Compound, Space group, System, Method, Result
Hf3Rh4, No. 148, (10-10) surface plane, r²SCAN, work function 4.05 eV
Ge16O48SnSr15, No. 107, -, r2SCANh, ΔEf -2.38 eV atom⁻¹